At the r²SCAN level, TaNb2Ni2Al7 (Cm) (+2% biaxial strain in the (100) plane) shows a DOS within ~0.4 eV of EF of 0.595 states/eV per atom, an energy relative to the unstrained structure of 10.65 meV atom⁻¹ and an average in-plane normal stress (+ tensile, − compressive) of 5.600 GPa.
At the BEEF-vdW level, CrPt6Cu (P4/mmm, #123) (P4/mmm chemical order, 67% hetero-pairs) shows a DOS within ~0.4 eV of EF of 1.078 states/eV per atom, a spin polarization P close to the Fermi level of 28.30 % and a maximum local spin moment of 2.463 Bohr magnetons.
At the r²SCAN level, CoAuCu2In8 (I4/mmm, #139) shows a DOS within ~0.4 eV of EF of 0.454 states/eV per atom.
At the r²SCAN level, Ga5AlN3As3 (P3m1, #156) (under biaxial strain of -2.4% in the (0001) plane) shows a DOS within ~0.4 eV of EF of 0.112 states/eV per atom, an energy relative to the unstrained structure of 13.47 meV atom⁻¹ and an average in-plane normal stress (+ tensile, − compressive) of -5.559 GPa.
According to r²SCAN+D3(BJ)-ATM, C8H6N2O2Te4 (P-1) has a DOS within ~0.4 eV of EF of 0.089 states/eV per atom.
According to DFT-LDA, Sn3Si3C4Ge2 (Cm, #8) (under biaxial strain of -1.6% in the (001) plane) has a DOS within ~0.4 eV of EF of 0.142 states/eV per atom.
According to SCAN, HfZr3Ti3Tl (P3m1, #156) has a DOS within ~0.4 eV of EF of 1.118 states/eV per atom.
According to r²SCAN, FeBi2 (I4/mcm, #140) (+−+− spin arrangement) has a DOS within ~0.4 eV of EF of 0.722 states/eV per atom and a maximum local spin moment of 2.956 Bohr magnetons.